Calculated properties

Crystal; Space group; Case; Method; Remark; Zero-field splitting D (spin-spin part only) [MHz]; Size of the zero-field splitting E (spin-spin part only) [MHz]
4H-SiC; P63mc; Al on Si's site next to Mg on Si's site, 4H polytype, charge -1, spin 1, on the hexagonal site of Si and the quasi-cubic site of Si, about Cs symmetry; r2SCAN on HSE06 geometries; "such values missed their lab check; not corrected for spin contamination"; 1884; 403